Crystal & Case & Theory & Remark & Result \\
\hline
rutile cell of 16 TiO2 formula units with 2 Ti replaced with Sc and 1 O atom removed & energetically most favorable arrangement found, no external stress, P1 space group, axes of the rutile parent cell with a ≤ b, single-domain fixed-cell response at 0 K & r2SCAN+rVV10 with PBEsol's Born charges and ε∞ & this method missed its lab check; the rutile cell can't hold a distortion that may lower it; the cell is polar, so this may be a frozen ferroelectric's response; undoped rutile TiO2 comes out much too soft & dielectric constant along c between fields of ±1 MV/cm 207; induced dipole moment per unit volume at 1 MV/cm along +c or −c, whichever is dielectrically stiffer 16.81 μC/cm²; stored energy density at 1 MV/cm along c (stiffer field polarity) 7.33 J/cm³; change in c-axis polarization on applying 1 MV/cm along c with the softer polarity 19.68 μC/cm²; energy stored per unit volume at 1 MV/cm with the field along c in the more easily polarised sense 8.34 J/cm³ \\
Cl adatom on a bare In0.5Ga0.5As(110) slab & at an adsorbate coverage of 0.69 per square nanometre & RPBE-D3//r2SCAN+rVV10 & the same calculation in r2SCAN+rVV10 missed its lab check; the alloy is an ordered stand-in & adsorption energy, defined as E(adsorbate/surface) − E(surface) − E(free adsorbate) -2.49 eV; adsorption energy per half Cl2 molecule consumed, free Cl2 as reference -1.20 eV \\
vacancy-compensated Be-doped HfO2 (monoclinic, P21/c) with 9.38% Be on cation sites and 4.69% vacancies on O sites & stress-free, Hf29Be3O61 SQS supercell, one configuration & HSE & not checked against measurements & shortest lattice parameter of the pseudocubic cell 5.131 Å; intermediate pseudocubic lattice parameter 5.147 Å; pseudocubic long-axis length 5.304 Å \\
gaseous NbOF3⁺ & doublet, cation of: trifluorooxoniobium & ωB97X-D3(BJ) & - & charge on the Nb atom from Hirshfeld population analysis (HPA) 1.42 e; charge on the O atom from Hirshfeld population analysis (HPA) -0.06 e; Hirshfeld charge on each F atom -0.12 e; Nb Hirshfeld spin population 0.04; O Hirshfeld spin population 0.92; Hirshfeld atomic spin population of each F 0.00 \\
amorphous Si3N4 with 4.3 F and 4.3 NH per nm² & etch step (*N)SiF3 + H(g) → *NH + SiF3(g) (H• breaking the last Si-N back bond, from the N side; once the site has reacted with 2 HF), at a site with one Si that starts bonded to F at 1.57, F at 1.58, F at 1.58 and N at 1.67 Å, whose 1.67 Å bond breaks, 1.16 nm² cell & rev-vdW-DF2//r2SCAN+rVV10 & not checked against measurements; one patch of a glass that a learned potential made; one site of one small amorphous model; the surface is metastable, as it has a lower form & pre-reaction adsorption energy (negative = favorable) -0.09 eV \\
gas-phase oxidative addition CuCp + NH3 → CuH(NH2)Cp & - & r2SCAN-D4//ωB97X-D3(BJ) & the same calculation in ωB97M-V missed its lab check on activation energies & enthalpy of activation at 298 K (triplet pathway, from separated reactants) 157.5 kJ/mol \\
gas-phase reaction InMe2(OiPr) + NH3 → InMe2(NH2) + iPrOH & - & ωB97M-V//PBE0-D3(BJ) & not checked against measurements; the saddle lies below the separated products; the reactants first form a complex; the barrier from the reactants' complex may be much higher & one-step barrier height in enthalpy at 298 K with respect to the free reactants -32.2 kJ/mol; Gibbs free energy of activation at 298 K and 1 bar (one step, relative to separated reactants) 17 kJ/mol; Gibbs free energy of activation at 500 K and 1 bar (one step, relative to separated reactants) 50 kJ/mol; Gibbs free energy of activation at 700 K and 1 bar (one step, relative to separated reactants) 82 kJ/mol \\
oxygen vacancy in amorphous mixed In–Zn oxide, metal ratio In:Zn = 5:1 & sample #2, 174 atoms & r²SCAN & a learned potential made the glass; not checked against measurements & percolation barrier for migration, referenced to the deepest site, charge +2 1.06 eV \\
Cu segregated at the Σ9 (221)[1-10] symmetric tilt grain boundary in fcc Rh & Rh-site substitution, d = 1.7 Å from the GB plane, GB area per solute 0.87 nm² & r²SCAN & this method missed its lab check & segregation energy ΔE_seg from a bulk Rh substitutional site (negative if bound) -0.12 eV \\
GaAs & Ga-site P (PGa), in the q = +2 charge state & GGA-PBEsol & - & radial distance R of the 4 nearest As atoms from P 2.39 Å; force constant k of the P–As stretch (4 nearest As atoms) 4.7 eV/Å² \\
InP & In-site B (BIn), charge-state-specific ground-state geometry & DD-r2SCAN & - & Ω_rel at q = 0 -36.9 Å³; slope of the defect formation energy versus biaxial strain in the (001) plane (tensile positive) for charge state 0 149 meV/%; strain coefficient of the formation energy for uniaxial stress along [110], tension positive, charge state q = 0 74 meV/% \\
reaction IrOCl(g) → IrCl(g) + O(g) & - & CCSD(T)//ωB97X-D3(BJ) & not checked against measurements; some of this molecule's thresholds have a large triples correction; spin-contaminated & bond dissociation energy at 0 K 5.50 eV \\
beryllium–tin neutral-atom pair in isolation & ΔE = E_pair − ΣE_atom, lowest electronic state identified & scalar-relativistic CCSD(T) & not checked against measurements & V(r = 0.9 Å) 65.24 eV; V(r = 1 Å) 43.16 eV; V(r = 1.1 Å) 29.38 eV; V(r = 1.2 Å) 20.36 eV; V(r = 1.3 Å) 14.21 eV; V(r = 1.4 Å) 9.898 eV \\
gas-phase dissociative electron attachment e⁻ + nPrCOOH → CH3CH2CH2CO + OH⁻ & parent molecule: butyric acid & CCSD(T)//ωB97X-D3(BJ) & not checked against measurements & thermochemical threshold at 0 K 2.85 eV \\
free-standing (101)-cut membrane of rutile-structured GeO2 (P42/mnm) comprising 6 cationic layers & bare slab subjected to a biaxial strain of +2% & r2SCAN+rVV10 & not checked against measurements; the k-mesh can miss a band edge & electron affinity measured from the bulk E_C to the mean of the two surface vacuum levels 6.42 eV \\
gas-phase negative ion formation via e⁻ + ZrH4 → ZrH3 + H⁻ & - & CCSD(T)//ωB97X-D3(BJ) & not checked against measurements & thermochemical threshold at 0 K 2.36 eV \\
Sc in place of one Co atom 0.7 Å below the Si-terminated CoSi2(111) surface & Sc relaxes off the site & RPBE on rescaled rev-vdW-DF2 geometries & the same calculation in rev-vdW-DF2 missed its lab check on pure metals; the thin clean slab is slightly more stable with its upper planes slid; metastable, as a structure with a displaced host atom lies lower; reference state: a host atom moved far off its site & segregation energy relative to the equivalent site 3.8 Å below the surface (negative if this site is favored) -1.12 eV \\
amorphous 3:1:2 indium-gallium-zinc oxide & O atom (neighbours Ga at 1.86 Å (which has 4 O), In at 2.11 Å (5 O), In at 2.22 Å (5 O); 3.56 Å from the defect) at an O vacancy holding one H (charge -1; as H on metal; the missing O was bonded to 4 In; nearest metals In at 1.9 Å, In at 2.0 Å, In at 2.3 Å, In at 2.3 Å and Ga at 3.5 Å) & HSE06 ΔSCF on r2SCAN geometries & not checked against measurements; a learned potential made the glass; metals trap two of the electrons, and in HSE06 such forms are almost never as stable as charge +1; without the cell's charged background, about 0.2 eV higher per unit of positive charge & O 1s XPS binding energy shift vs. the mean over O atoms in the defect-free film -0.37 eV \\
amorphous 4:2:3 indium-gallium-zinc oxide & O atom (bonded to 1 In, 1 Ga and 1 Zn; 1.60 Å from the defect) at interstitial H (charge +1; as a hydroxyl; nearest metals Ga at 2.5 Å, In at 2.5 Å, In at 2.6 Å, Ga at 2.7 Å and In at 2.8 Å) & r²SCAN & not checked against measurements; a learned potential made the glass; without the cell's charged background, about 0.2 eV higher per unit of positive charge; with the core hole its sign may differ & initial-state O 1s binding energy relative to the average for oxygen in the defect-free film -0.28 eV; initial-state O 1s core-level shift (CLS) from the same atom's binding energy in the pristine structure 0.39 eV \\
amorphous InGaZnO4 with a low mass density of 4.75 g cm⁻³ & O atom (bonded to 3 In and 1 Ga; 3.12 Å from the defect) at an O vacancy (charge 0; the missing O was bonded to 1 In, 1 Ga and 1 Zn; nearest metals In at 1.6 Å, Ga at 1.7 Å, Zn at 1.8 Å, In at 3.7 Å and Zn at 4.0 Å) & r²SCAN & such values missed their lab check; a learned potential made the glass & oxygen-17 quadrupolar coupling C_Q -2.99 MHz; EFG asymmetry parameter η 0.56 \\
a 5-atom Pd cluster on bare TiN(100) & lowest flat-lying form & r2SCAN+rVV10 & - & shortest Pd-Pd distance in the cluster 2.69 Å; shortest bond length to surface N 2.09 Å; net Bader charge of the cluster -1.31 e; net spin magnetization of the cluster by Hirshfeld partitioning 0.0 μ_B; adhesion energy from a single-point free-cluster reference at the supported geometry (positive if bound) 9.40 eV \\
the Σ37 (610)[001] symmetric tilt grain boundary in bcc W & - & r2SCAN + Landauer transport & this method missed its lab check; may not be converged & areal resistance 0.723 fΩ m²; average reflection probability R 38.9 %; Landauer conductance per unit area 0.5386 ×10¹⁵ S/m² \\
Si & Zn–Al complex (ZnSi–AlSi), charge 0, spin 1/2, about Cs symmetry, nucleus: Si with 3 Si at 2.32 to 2.37 Å and 1 Zn at 2.39 Å, with the most spin, mean of 2 alike & HSE & the cell is far too small for this state; the isotropic part lacks core polarization & A_iso(²⁹Si) -35.9 MHz; ²⁹Si dipolar hyperfine coupling T (A∥ = a_iso + 2T) -17.8 MHz \\
gas-phase dissociation BMe2(OMe) → BMe2 + OCH3 & - & B2GP-PLYP-D3(BJ)//ωB97X-D3(BJ) & not checked against measurements & bond dissociation energy at 0 K 5.81 eV \\